Simulation summary

MACE-MPA-0 (machine-learned potential) gives BaPbZr2O6 [Pmm2] a lowest zone-center optical phonon frequency (negative if imaginary) of 40.95 1/cm.
DFT (PBEsol) predicts that Ba2ZrSnO6 [P4/mmm] (+1.5% [001] uniaxial strain) has a lowest zone-center optical phonon frequency (negative if imaginary) of 81.99 1/cm, a mean high-frequency relative permittivity of 4.791, a n_avg (long-wavelength limit, mean over directions) of 2.189 and a birefringence Δn (ne − no) of 0.007.
PET-OMat-S+D3(BJ) (machine-learned potential) gives SnPtS2Se2 [Pm] (under an applied pressure of 8 GPa) a lowest zone-center optical phonon frequency (negative if imaginary) of 96.73 1/cm.
SCAN gives MgBe2P2 [P-3m1] a lowest zone-center optical phonon frequency (negative if imaginary) of 206.9 1/cm.
PET-MAD-S 1.6 (machine-learned potential) predicts that NbW2Al6 [C222] has a lowest zone-center optical phonon frequency (negative if imaginary) of -98.21 1/cm.
GFN1-xTB (tight binding) gives TiS2 [P-3m1] (+1.2% biaxial strain in the (0001) plane) (remark: doubtful: it relaxed to a cell whose proportions differ from the given one's by over 8%) a lowest zone-center optical phonon frequency (negative if imaginary) of 216.8 1/cm.
PBE+D3(BJ) predicts that InTe [R3m] (same cell size and shape as InSe) has a lowest zone-center optical phonon frequency (negative if imaginary) of 35.63 1/cm.
rigid-ion Morse (force field) predicts that akimotoite (MgSiO3) [R-3] has a lowest zone-center optical phonon frequency (negative if imaginary) of 194.9 1/cm.
PET-MAD-S 1.6+D3(BJ) (machine-learned potential) predicts that InGaAlN3 [P3m1] has a lowest zone-center optical phonon frequency (negative if imaginary) of 91.41 1/cm.
DFT-LDA predicts that Hf2Zn [I4/mmm] has a lowest zone-center optical phonon frequency (negative if imaginary) of 121.5 1/cm.
GFN1-xTB (tight binding) gives Ga2AlAs3 [Imm2] (+1% biaxial strain in the (001) plane) a lowest zone-center optical phonon frequency (negative if imaginary) of 62.10 1/cm.
SevenNet-0 (machine-learned potential) gives HfWN [P31m] a lowest zone-center optical phonon frequency (negative if imaginary) of 66.82 1/cm.
DFT (PBE) predicts that KAlNb2O6 [P4/mmm] has a lowest zone-center optical phonon frequency (negative if imaginary) of -180.2 1/cm.
DFT (PBE) predicts that L12 TaAl3 (same cell size and shape as TaIr3) has a lowest zone-center optical phonon frequency (negative if imaginary) of 210.5 1/cm.
DFT (PBEsol) gives IrCuAl2 [P4/mmm] (under an applied pressure of 2 GPa) a lowest zone-center optical phonon frequency (negative if imaginary) of 126.1 1/cm.
DFT (PBEsol) predicts that WN2 [P-6m2] has a lowest zone-center optical phonon frequency (negative if imaginary) of 563.1 1/cm, a mean high-frequency relative permittivity of 13.64 and a n_avg (long-wavelength limit, mean over directions) of 3.694.
DFT (PBEsol) predicts that NbAs [I4_1md] ((001) plane strained biaxially by +2.4%, remaining dimensions unchanged) has a lowest zone-center optical phonon frequency (negative if imaginary) of 141.9 1/cm.
PET-OMat-S+D3(BJ) (machine-learned potential) predicts that Y6ScGaN8 [C2/m] has a lowest zone-center optical phonon frequency (negative if imaginary) of -53.57 1/cm.
DFT (PBEsol) predicts that Y2ScAlO6 [P-6m2] (+0.5% biaxial strain parallel to (0001)) has a lowest zone-center optical phonon frequency (negative if imaginary) of 102.2 1/cm.
r2SCAN meta-GGA gives BaZrO2Se [P4/mmm] (under an applied pressure of 2.5 GPa) a lowest zone-center optical phonon frequency (negative if imaginary) of -120.2 1/cm.
SevenNet-0 (machine-learned potential) predicts that Pb2HfZrO6 [I4mm] has a lowest zone-center optical phonon frequency (negative if imaginary) of -58.88 1/cm.
SevenNet-l3i5 (machine-learned potential) predicts that LaYNb2O8 [C2] has a lowest zone-center optical phonon frequency (negative if imaginary) of 104.9 1/cm.
PET-OMat-S (machine-learned potential) gives Nb3Cu [Pm-3m] a lowest zone-center optical phonon frequency (negative if imaginary) of 151.2 1/cm.
PW91 predicts that Ag3Cu2In [P-6m2] has a lowest zone-center optical phonon frequency (negative if imaginary) of 43.96 1/cm.
DFT (PBEsol) gives normal spinel Mg2SnO4 [Fd-3m] a lowest zone-center optical phonon frequency (negative if imaginary) of 145.4 1/cm, a mean high-frequency relative permittivity of 3.867, a n_avg (long-wavelength limit, mean over directions) of 1.967 and a birefringence Δn (ne − no) of 0.000.
PET-OMat-S (machine-learned potential) gives HgZnTe2 [P-4m2] (-1.5% biaxial strain parallel to (110)) a lowest zone-center optical phonon frequency (negative if imaginary) of 30.62 1/cm.
DFT (PBEsol) predicts that CdZn3Te4 [P3m1] (+2.4% biaxial strain parallel to (0001)) has a lowest zone-center optical phonon frequency (negative if imaginary) of 25.07 1/cm.
DFT (PBEsol) predicts that RuAl2 [I4/mmm] (+1% biaxial strain in the (001) plane) has a lowest zone-center optical phonon frequency (negative if imaginary) of 249.2 1/cm.
MACE-MPA-0 (machine-learned potential) predicts that hcp Ir [P63/mmc] has a lowest zone-center optical phonon frequency (negative if imaginary) of 99.86 1/cm.
DFT (PBE) predicts that Al2PAs [Pmn21] has a lowest zone-center optical phonon frequency (negative if imaginary) of 92.05 1/cm.
DFT (PBE) predicts that TaNi2 [I4/mmm] (+1.5% biaxial strain in the (100) plane) has a lowest zone-center optical phonon frequency (negative if imaginary) of 165.2 1/cm.
DFT (PBEsol) gives wurtzite GaSb [P6_3mc] (+2% biaxial strain parallel to (10-10)) a lowest zone-center optical phonon frequency (negative if imaginary) of 41.31 1/cm.